DFT results

Compound & Case & Functional & Remark & Initial-state contribution to the Ni 2p3/2 core-level shift relative to Ni bonded to 4 C in gas-phase Ni(CO)$_4$ [eV] \\
\hline
SiO$_2$(101) (α-cristobalite, single SiOH: 4.9 nm⁻²) & Ni atom (in HNiS; bonded to S, and to 2 O of the surface) of the adsorbed product of the step O-Ni(C5H5)* + H2S → O-Ni(SH)* + CpH (earlier: NiCp2 binds at O-H and loses Cp as CpH), surface coverage 0.61 nm⁻² & r2SCAN ΔSCF on r2SCAN+rVV10 geometries & not checked against measurements; the product may have lower forms; about the mean of a spin-split line; functionals disagree widely; less sure for a transition metal in a compound & 0.31 \\